r2SCAN predicts that In2Mo6Se7 [R3] has a magnetic moment of 0.0 Bohr magnetons per atom.

r2SCAN predicts that Y2InGe2 [P4/mbm] has a magnetic moment of 0.0 Bohr magnetons per atom.

r2SCAN predicts that Y2BiI [P4/mmm] has a magnetic moment of 0.0 Bohr magnetons per atom.

r2SCAN+rVV10 predicts that Nd4As5Te3 [Pm] (remark: 4f moments left out) has a magnetic moment of 0.0 Bohr magnetons per atom.

rev-vdW-DF2 gives K3ReNCl5 [P1] a magnetic moment of 0.0 Bohr magnetons per atom.

r2SCAN predicts that PtAg4AlO2 [P-3m1] has a magnetic moment of 0.0 Bohr magnetons per atom.

r2SCAN gives BeB2N2 [R-3m] a magnetic moment of 0.0 Bohr magnetons per atom.

r2SCAN predicts that KTb2CuS4 [Cmcm] (remark: 4f moments left out) has a magnetic moment of 0.0 Bohr magnetons per atom.